crystal	symmetry	system	method	remark	result
Zr3SiO8	I-42m, no. 121	Al replacing Si, under the most favorable growth conditions for the defect	r2SCAN with HSE06 band edges	-	energy of formation for net charge +1 with the electron chemical potential at the VBM 0.80 eV; energy of formation for net charge -1 with the electron chemical potential at the VBM 2.40 eV
InSiTe3	P-31m, no. 162	Br replacing Te, under the most favorable growth conditions for the defect	r2SCAN+rVV10 with HSE06 band edges	further charges may be stable	energy of formation for net charge +1 with the electron chemical potential at the VBM -0.25 eV; energy of formation for net charge 0 with the electron chemical potential at the VBM 0.69 eV
Cu2Ga2Se3S	C2	Ga vacancy, in the growth that favours it most	r2SCAN with HSE06 band edges	further charges may be stable	energy of formation for net charge -1 with the electron chemical potential at the VBM 2.70 eV; energy of formation for net charge -2 with the electron chemical potential at the VBM 3.09 eV; energy of formation for net charge -3 with the electron chemical potential at the VBM 3.84 eV
triclinic niobium trisulphide	-	N replacing S, Wyckoff 2i, x = 0.04, y = 0.13, z = 0.84, growth conditions giving the defect its lowest formation energy	r2SCAN+rVV10 with HSE06 band edges	-	energy of formation for net charge +1 with the electron chemical potential at the VBM 1.43 eV; energy of formation for net charge 0 with the electron chemical potential at the VBM 1.93 eV; energy of formation for net charge -1 with the electron chemical potential at the VBM 2.85 eV
KNaS	Pnma, no. 62	Mg replacing Na, under the most favorable growth conditions for the defect	r2SCAN with HSE06 band edges	-	energy of formation for net charge +1 with the electron chemical potential at the VBM -2.33 eV; energy of formation for net charge 0 with the electron chemical potential at the VBM 1.21 eV
4H-SiC	P63mc	Y on C's site, site 2a at 0 0 0.19, in the growth that favours it most	r2SCAN with HSE06 band edges	further charges may be stable	energy of formation for net charge +3 with the electron chemical potential at the VBM 6.08 eV; energy of formation for net charge +2 with the electron chemical potential at the VBM 7.36 eV; energy of formation for net charge +1 with the electron chemical potential at the VBM 9.45 eV; energy of formation for net charge 0 with the electron chemical potential at the VBM 12.09 eV; energy of formation for net charge -1 with the electron chemical potential at the VBM 14.70 eV
strontium dioxide	C2/c, no. 15	N replacing O, at the chemical potentials of the host's decomposition phases	r2SCAN with HSE06 band edges	-	energy of formation for net charge +1 with the electron chemical potential at the VBM 1.28 eV; energy of formation for net charge 0 with the electron chemical potential at the VBM 2.67 eV; energy of formation for net charge -1 with the electron chemical potential at the VBM 5.78 eV
indium tribromide	R-3, no. 148	Sn replacing In, under the most favorable growth conditions for the defect	r2SCAN+rVV10 with HSE06 band edges	-	energy of formation for net charge +1 with the electron chemical potential at the VBM -1.24 eV; energy of formation for net charge 0 with the electron chemical potential at the VBM 0.90 eV; energy of formation for net charge -1 with the electron chemical potential at the VBM 3.36 eV
TlNdS2	R-3m	S vacancy, in the growth that favours it most	r2SCAN+rVV10 with HSE06 band edges	-	energy of formation for net charge +2 with the electron chemical potential at the VBM 0.68 eV; energy of formation for net charge +1 with the electron chemical potential at the VBM 1.63 eV; energy of formation for net charge 0 with the electron chemical potential at the VBM 2.97 eV
Cs2RbGe2Br7	C2/m	Ba on Cs's site, in equilibrium with the phases into which the crystal would decompose	r2SCAN+rVV10 with HSE06 band edges	further charges may be stable	energy of formation for net charge +1 with the electron chemical potential at the VBM 0.45 eV; energy of formation for net charge 0 with the electron chemical potential at the VBM 1.88 eV
Hf2N2S	Immm, no. 71	antisite S on the N sublattice, under the most favorable growth conditions for the defect	r2SCAN with HSE06 band edges	-	energy of formation for net charge +1 with the electron chemical potential at the VBM -0.67 eV; energy of formation for net charge 0 with the electron chemical potential at the VBM 2.04 eV; energy of formation for net charge -1 with the electron chemical potential at the VBM 4.80 eV; energy of formation for net charge -2 with the electron chemical potential at the VBM 7.65 eV; energy of formation for net charge -3 with the electron chemical potential at the VBM 10.72 eV
wurtzite-stannite Cu2HgGeS4	Pmn21	Hg on Cu's site, in the growth that favours it most	r2SCAN with HSE06 band edges	further charges may be stable	energy of formation for net charge +1 with the electron chemical potential at the VBM -0.16 eV; energy of formation for net charge 0 with the electron chemical potential at the VBM 1.01 eV
MgTe2O5	Pbcn, no. 60	antisite Te on the Mg sublattice, under the most favorable growth conditions for the defect	r2SCAN with HSE06 band edges	-	energy of formation for net charge +2 with the electron chemical potential at the VBM -0.87 eV; energy of formation for net charge +1 with the electron chemical potential at the VBM 1.48 eV; energy of formation for net charge -1 with the electron chemical potential at the VBM 4.36 eV; energy of formation for net charge -2 with the electron chemical potential at the VBM 6.14 eV
LuBi3O6	R-3, no. 148	O self-interstitial, under the most favorable growth conditions for the defect	r2SCAN with HSE06 band edges	further charges may be stable	energy of formation for net charge 0 with the electron chemical potential at the VBM 1.08 eV; energy of formation for net charge -2 with the electron chemical potential at the VBM 3.42 eV
ErCuS2	Pnma, no. 62	P replacing S, Wyckoff position 4c at (0.46, 0.25, 0.74), growth conditions giving the defect its lowest formation energy	r2SCAN with HSE06 band edges	-	energy of formation for net charge -1 with the electron chemical potential at the VBM 2.33 eV
Sr4Bi2O9	P21/c, no. 14	Li replacing Sr, 4e site (0.16, 0.0, 0.67), in equilibrium with the decomposition products of the host	r2SCAN with HSE06 band edges	-	energy of formation for net charge +2 with the electron chemical potential at the VBM -0.79 eV; energy of formation for net charge -1 with the electron chemical potential at the VBM 3.00 eV